First-principles data

cubic antiperovskite Na<sub>3</sub>TeH, neutral missing H atom (VH), simulation box of 40 atoms by r2SCAN+rVV10 → net spin moment of the cell 1 μB, largest spin moment on one atom 0.017 μB
In<sub>3</sub>Ga<sub>2</sub>P<sub>4</sub>As (space group Cm), Sn on the Ga site (SnGa) (site 2 of 2), 1 out of 6 by PET-OMAD-S+D3(BJ) (machine-learned potential) → substitution energy 0.7 eV
In<sub>3</sub>Ga<sub>3</sub>As<sub>2</sub>Sb<sub>4</sub> (space group Cm) by DFT (r2SCAN) → formation energy -0.3 eV per atom
CsNbCl<sub>6</sub> (space group R-3m), Ti on the Nb site (TiNb), 1 out of 4 by mBEEF → net spin moment of the cell 1 μB, largest spin moment on one atom 0.118 μB
Pd<sub>2</sub>Si (space group Fm-3m), (110) slab, 12.0 Å slab by hybrid DFT (HSE06) (remark: doubtful: it includes the strain energy of another functional's geometry) → surface energy 1.1 J/m²
Zr<sub>3</sub>Co<sub>2</sub>PdAl<sub>3</sub> (space group P31m), neutral Al-on-Zr antisite (AlZr), simulation box of 27 atoms by MN15-L → density of states within about 0.4 eV of the Fermi level 0.590 states/eV per atom
Zr<sub>2</sub>Al<sub>3</sub>, slab model of the (110) surface, t<sub>film</sub> ≈ 9 Å, surface ∥ parent {210}_cubic, outermost Al → Sn by v2-sregTM → work function 3.8 eV
CaSn<sub>2</sub>Te<sub>3</sub> (space group P-3m1), (11-20) slab, 8.9 Å slab by SOGGA → ionization potential 4.5 eV
In<sub>3</sub>Al<sub>2</sub>N<sub>5</sub> (space group Imm2) by DFT (LDA) → calculated widest gap near the Fermi level 0.665 eV, calculated gap between filled and empty levels 0.665 eV [experimental value: Al0.40In0.60N (alloy, P63mc): optical gap 2.3 eV (film, 298 K, apparent gap, high residual carrier concentration, optical transmittance)]
Sr<sub>2</sub>PtPd<sub>3</sub>Si<sub>4</sub> (space group C222), neutral N in an interstitial position (N<sub>i</sub>), 30-atom supercell, elemental reference states by DFT-PBEsol → formation energy 0.2 eV
Co5Ni2Al7 (space group P-1) by r2SCAN+rVV10 → density of states within about 0.4 eV of the Fermi level 0.333 states/eV per atom, spin polarisation near the Fermi level 35.97 %, largest spin moment on one atom 0.800 μB
HfGeO4 (space group P-421m), (100) surface, 11.6 Å film by TASK → electron affinity 3.0 eV
CsMnCl<sub>3</sub> (space group Pm-3m), Bi on the Mn site (BiMn), 1 out of 8 by DFT (r2SCAN) (remark: doubtful) → substitution energy 3.6 eV
La<sub>2</sub>PtPd<sub>5</sub> (space group Pbam), neutral La-on-Pd antisite (LaPd) (site 3 of 3), 32-atom supercell, elemental reference states by SOGGA (remark: doubtful: it includes the strain energy of another functional's geometry) → formation energy 0.0 eV
Y<sub>2</sub>Co<sub>2</sub>Ga (space group Cmmm) by MACE-MPA-0 (machine-learned potential) (remark: without LO-TO splitting) → highest zone-center phonon frequency 220 cm⁻¹
Co (space group P6/mmm), (10-11) slab, 9.8 Å slab by DFT (LDA) → net magnetic moment 1.6 μB per atom